Calculated properties

TASK predicts that HgI (mercury iodide) in I4/mmm has a theoretical minimum vertical band gap of 2.392 eV.

HISS predicts that KAsF4 in C2 has a theoretical minimum vertical band gap of 7.187 eV.

optB88-vdW predicts that Sr2Ca2Zn2P2BiSb in Cm (remark: doubtful: the gap is so narrow that the bands may be crossed or inverted) has a theoretical minimum vertical band gap of 0.066 eV.

GW (G₀W₀@r²SCAN) predicts that KNaBa2Br6 (potassium sodium barium bromide) in R3 (+0.75% biaxial strain in the (0001) plane) has a theoretical minimum vertical band gap of 7.077 eV.

PBEsol+SOC gives SrBe2P2 (strontium beryllium phosphide) in I4/mmm a theoretical minimum vertical band gap of 0.723 eV.

hybrid DFT (HSE06) gives BaMgB2O5 in C2 a theoretical minimum vertical band gap of 6.522 eV.

HSE06+D3(BJ) gives Hf2Ti2SSe7 in P3m1 (+2% biaxial strain in the (0001) plane) a theoretical minimum vertical band gap of 0.550 eV, a total energy per atom referenced to zero strain of 8.365 meV atom⁻¹ and an average of the two in-plane principal stresses (tension taken as positive) of 2.994 GPa.

DFT-LDA gives KNaTa2O6 in Fm-3m a theoretical minimum vertical band gap of 2.152 eV.

DFT-LDA gives Lu2O2Te in P-3m1 (-0.5% biaxial strain in the (10-10) plane) a theoretical minimum vertical band gap of 0.321 eV.

hybrid DFT (HSE06) gives NaLiBe2Sb2 (sodium lithium beryllium antimonide) in P-3m1 a theoretical minimum vertical band gap of 2.141 eV.

M06-SX gives 1T-PtS2 (at 3 GPa) a theoretical minimum vertical band gap of 1.615 eV.

DFT-LDA gives GaAgTe2O8 in C2/m (remark: doubtful: the gap is so narrow that the bands may be crossed or inverted) a theoretical minimum vertical band gap of 0.243 eV.